the reaction Al(CH3CH(CH2)CH3)Br2* → Al(CH3CH(CH2)CH3)Br* + Br* on Al-terminated D023-ZrAl3(110) was studied in optB88-vdW//rev-vdW-DF2 (remark: this method puts whole depositions too far uphill), where its reaction energy (each species adsorbed separately) equals -0.07 eV.
Within optB88-vdW//rev-vdW-DF2, the reaction ScCp2* → Sc(Cp)* + (Cp)* on Sc/Si-terminated ScSi(010) (axes c < a < b) (remark: this method puts whole depositions too far uphill) is found to have a reaction energy (each species adsorbed separately) of 0.82 eV.
the reaction HCOOH* → HCOO* + H* on Ir(211) precovered with 1.6 (Cp) per nm² (1.82 nm² cell) was studied in RPBE//rev-vdW-DF2 (remark: not checked against measurements), where its reaction energy (each species adsorbed separately) equals -1.21 eV.
the reaction SiH$_4$* → SiH$_3$* + H* on Ni-terminated δ-Ni$_2$Si(100) (axes b < a < c) precovered with 5.7 CO per nm² (lateral cell area: 1.05 nm²) was studied in rev-vdW-DF2 (remark: not checked against measurements; the layer rearranges into a higher form than its reference, and a lower one may exist; it may split as it lands), where its reaction energy (each species adsorbed separately) equals 0.04 eV.
loss of one Cl atom from adsorbed Al(CH$_3$)Cl to the surface, forming Al(CH$_3$)* and Cl*, on Al-terminated NiAl(100) was studied in r²SCAN+rVV10//rev-vdW-DF2 (remark: this method puts whole depositions too far uphill), where its reaction energy (each species adsorbed separately) equals -0.61 eV.
the reaction Rh(Cp)* → Rh(cyclo[CCHCHCHCH])* + H* on Rh(100) was studied in rev-vdW-DF2 (remark: this method puts whole depositions too far uphill; an adsorbate's ring lies on the surface, and has nearly left its metal), where its reaction energy (each species adsorbed separately) equals -0.11 eV.
the reaction N2H4* + I* → NH2NH* + HI* on Mo(321) precovered with 5.4 I per nm² (1.11 nm² cell) was studied in optB88-vdW//rev-vdW-DF2 (remark: not checked against measurements; the layer rearranges into a higher form than its reference, and a lower one may exist), where its reaction energy (each species adsorbed separately) equals 0.98 eV.
Within HSE06-D3(BJ)//r²SCAN+rVV10, the reaction O-H* + AlHMe2 → O-AlMe2* + H2 (first ligand exchange) on hydroxylated α-Al$_2$O$_3$(0001) with 15.3 bridging OH per nm² (lateral cell size 1.37 nm²) (remark: not checked against measurements; other bonds change too) is found to have a reaction energy (from the separated reactants to the separated products) of -2.06 eV, a reaction energy (from the separated reactants to the adsorbed products, before desorption) of -2.17 eV and a desorption energy of the gaseous product of 0.12 eV.
Within optB88-vdW//rev-vdW-DF2, the fragmentation SiBr$_2$CH$_3$(a) → CH$_3$(a) + SiBr$_2$(a) on (210)-oriented HfSi with silicon termination (axis convention b < c < a) (remark: not checked against measurements) is found to have a reaction energy (each species adsorbed separately) of 0.86 eV.
The ligand transfer F* + HBr → Br* + HF, which hands Br to a top Hf atom (originally bonded to 5 F and 3 O) on fluorinated ($\bar{1}$11) facet of m-HfO$_2$ carrying 18.3 F per square nanometre (A = 1.31 nm² per surface cell) was studied in rev-vdW-DF2//r²SCAN+rVV10 (remark: not checked against measurements; a surface atom is also pulled from its site; other bonds change too; the starting site has a lower form; the surface is metastable, as it has a lower form), where its reaction energy (from the separated reactants to the adsorbed products, before desorption) equals -0.11 eV.
Within RPBE//rev-vdW-DF2, N$_2$O(ads) → N$_2$(ads) + O(ads) on Ru(0001) at a PF$_3$ precoverage of 2.9 nm⁻² (lateral cell area: 1.02 nm²) (remark: not checked against measurements) is found to have a reaction energy (each species adsorbed separately) of -3.20 eV.
Within r²SCAN+rVV10//rev-vdW-DF2, the reaction Mo(CH3NCH2)(N(CH3)2)* → Mo(N(CH3)2)* + CH3NCH2* on Mo/Si-terminated tetragonal MoSi2(110) (remark: this method puts whole depositions too far uphill) is found to have a reaction energy (each species adsorbed separately) of 0.57 eV.
Within rev-vdW-DF2 on r²SCAN+rVV10 geometries, the reaction Si-N + CH3OH → Si-OCH3 + H-N of one molecule with one Si-N bond in amorphous Si2N2O (at one 1.72 Å bond picked for a low transition state, with the attacked Si bonded to 1 O and 3 N, and the leaving N to 3 Si at angles of 87° and 122° to the bond) (remark: the same calculation in r2SCAN+rVV10 missed its lab check on reaction energies; a learned potential made the glass; the attacked bond doesn't fully break) is found to have a reaction energy (from the free gas and the empty glass, negative if favourable) of 0.28 eV.
CH$_3$CNCH$_3$* → CH$_3$CNCH$_2$* + H*, Al/Cu-terminated θ-CuAl$_2$(101) was studied in rev-vdW-DF2 (remark: not checked against measurements), where its reaction energy (each species adsorbed separately) equals 0.44 eV.
Within rev-vdW-DF2//r²SCAN+rVV10, the ligand transfer O* + PF5 → O-PF4* + F*, which hands F to a top Mg atom (originally bonded to 5 O) on bare MgO(100) (1.41 nm² cell) (remark: not checked against measurements; includes a rearrangement of the surface) is found to have a reaction energy (from the separated reactants to the product) of -0.45 eV.
Within RPBE//r²SCAN+rVV10, the reaction SbH3(g) → SbH2* + H* (dissociative adsorption) at the two atoms of one dimer (bare As and bare As) on c(4×4)β reconstruction of clean GaAs(001) (central member of a block of dimers, supercell area 1.28 nm²) (remark: not checked against measurements; other bonds change too) is found to have a reaction energy (from the separated reactants to the product) of 1.10 eV.
The etch step (*As)2(*AsBr)InBr → the surface without it + InBr(g) (InBr leaving; once the site has reacted with 1 Br2) on unpassivated In$_{0.5}$Ga$_{0.5}$As(110) surface (A = 1.46 nm² per surface cell) was studied in rev-vdW-DF2//r²SCAN+rVV10 (remark: not checked against measurements; the alloy is an ordered stand-in), where its reaction energy (to the separated products) equals 1.95 eV and its desorption energy of the gaseous product equals 0.93 eV.
The etch step (*O)SiF3 + H(g) → *O• + SiHF3(g) (H• breaking the last Si-O back bond, from the Si side; once the site has reacted with 2 HF) on F-covered amorphous SiO$_2$ (4.1 F atoms/nm²) (starting geometry around one Si atom: Si-F bonds of 1.56, 1.57 and 1.57 Å, Si-O bond of 1.60 Å, in a cell of 1.45 nm²) was studied in ωB97M-V//r²SCAN+rVV10 with a CCSD(T) cluster correction (remark: not checked against measurements; one patch of a glass that a learned potential made; one site of one small amorphous model; other bonds change too; the surface is metastable, as it has a lower form), where its reaction energy (from the separated reactants to the separated products) equals 2.37 eV, its reaction energy (from the separated reactants to the adsorbed products, before desorption) equals 1.90 eV and its desorption energy of the gaseous product equals 0.47 eV.
Within r²SCAN+rVV10, the reaction Ga(CH3)2* + H* → GaCH3* + CH4(g) (elimination from an adsorbed fragment; the group's CH3 leaves with the other site's H) at two bonded surface atoms (Ge-Ga(CH3)2 and Ge-H) on otherwise H-covered Si(110) (1.25 nm² cell) (remark: not checked against measurements) is found to have a reaction energy (to the separated products) of 0.77 eV, a reaction energy (to the separated products, at the best site found) of 0.71 eV, a reaction energy (to the adsorbed products, before desorption) of 0.60 eV and a desorption energy of the gaseous product of 0.17 eV.
The reaction O-H* + ZnEt2 → O-ZnEt* + C2H6 (first ligand exchange) on hydroxylated ZrO$_2$($\bar{1}$11) of the monoclinic phase, with 4.5 bridging OH groups per nm² (lateral cell size 1.33 nm²) was studied in RPBE//r²SCAN+rVV10 (remark: not checked against measurements), where its reaction energy (from the separated reactants to the separated products) equals -0.57 eV, its reaction energy (from the separated reactants to the separated products, at the best site found) equals -0.67 eV, its reaction energy (from the separated reactants to the adsorbed products, before desorption) equals -0.41 eV and its desorption energy of the gaseous product equals -0.17 eV.
The reaction NH2* → NH* + H* (decomposition of an adsorbed fragment; the group's H moves to a surface Ge atom that is two bonds from its site, and its N atom bonds to a surface Ge atom that is bonded to its site) at neighbouring atoms of two dimers in one row (Ge-NH2 and Ge-H) on Ge(001)-(2×1) with no spectator adsorbates around the reaction site (lateral cell area of 2.56 nm²) was studied in RPBE//r²SCAN+rVV10 (remark: not checked against measurements; a state with two lone dangling bonds may have a lower, spin-polarized form; its electronic state is in doubt), where its reaction energy equals 1.32 eV.
Within rev-vdW-DF2//r²SCAN+rVV10, the etch step (*Si)2SiBr2 + Cl(g) → (*Si)SiBr2Cl + *Si• (Cl• breaking the Si-Si back bond; once the site has reacted with 1 Br2) on Si(100)-(2×1), with one Br on each dimer atom (1.18 nm² cell) (remark: not checked against measurements; includes the strain of a crowded layer; one ligand starts as a bridge to another atom; other bonds change too; without the halogen atom's spin-orbit coupling) is found to have a reaction energy (from the separated reactants to the product) of -2.04 eV.
Within ωB97M-V//r²SCAN+rVV10, the ligand transfer F* + Sn(acac)2 → acac* + SnF(acac), which hands acac to the added Zr atom (originally bonded to 6 F) on β-ZrF$_4$(100) with one extra ZrF$_4$ unit (A = 1.54 nm² per surface cell) (remark: not checked against measurements; the product has a lower form) is found to have a reaction energy (from the separated reactants to the separated products) of -0.16 eV.
the SiF$_3$CH$_3$* → CH$_3$* + SiF$_3$* step on the Si-terminated ZrSi$_2$(021) slab (bulk axes ordered c < a < b) was studied in r²SCAN+rVV10//rev-vdW-DF2 (remark: not checked against measurements), where its reaction energy (each species adsorbed separately) equals -1.10 eV.
Within RPBE//rev-vdW-DF2, CCHCHCHC(a) → CCHCHCC(a) + H(a) on RuAl(110)-Al/Ru (remark: not checked against measurements) is found to have a reaction energy (each species adsorbed separately) of 0.56 eV.
the reaction Cu(CH$_3$CH(CH$_2$)CH$_3$)* → Cu* + CH$_3$CH(CH$_2$)CH$_3$* on Al/Cu-terminated η2-CuAl(001) (axes b < c < a) was studied in optB88-vdW//rev-vdW-DF2 (remark: this method puts whole depositions too far uphill), where its reaction energy (each species adsorbed separately) equals -0.06 eV.
the elementary step SiCl(CH$_3$)$_3$* + * → SiCl(CH$_3$)$_2$* + CH$_3$* on W(110) was studied in optB88-vdW//rev-vdW-DF2 (remark: not checked against measurements), where its reaction energy (each species adsorbed separately) equals -1.04 eV.
the reaction Al(CH3)F* → Al(CH3)* + F* on Al/Rh-terminated RhAl(110) precovered with 6.9 Al(CH3) per nm² (1.01 nm² cell) was studied in optB88-vdW//rev-vdW-DF2 (remark: this method puts whole depositions too far uphill; the layer rearranges into a higher form than its reference, and a lower one may exist; an adsorbed state may be short-lived; the surface itself rearranges), where its reaction energy (each species adsorbed separately) equals 0.23 eV.
Within optB88-vdW//rev-vdW-DF2, the reaction SiH3CH3* → CH3* + SiH3* on Si-terminated CoSi2(111) precovered with 0.7 iPr-dad per nm² (1.49 nm² cell, iPr-dad: 1,4-diisopropyl-1,4-diazabutadiene) (remark: not checked against measurements) is found to have a reaction energy (each species adsorbed separately) of -0.62 eV.
Within RPBE//rev-vdW-DF2, loss of one O atom from adsorbed HCO to the surface, forming CH* and O*, on Si-terminated Mo$_5$Si$_3$(110) (remark: not checked against measurements) is found to have a reaction energy (each species adsorbed separately) of -1.41 eV.
Within RPBE//rev-vdW-DF2, CH(a) → C(a) + H(a) over the Al/Co-terminated CoAl(110) facet (remark: not checked against measurements) is found to have a reaction energy (each species adsorbed separately) of 0.11 eV.
Within r²SCAN+rVV10, the reaction Hf-O + NH3 → Hf-NH2 + H-O of one molecule with one Hf-O bond in HfAl$_2$O$_5$ in non-crystalline form (minimum from a search over such bonds) (remark: this method missed its lab check on reaction energies; a learned potential made the glass; the search is unsure in glasses with a metal) is found to have a reaction energy (from the free gas and the empty glass, negative if favourable) of -0.54 eV.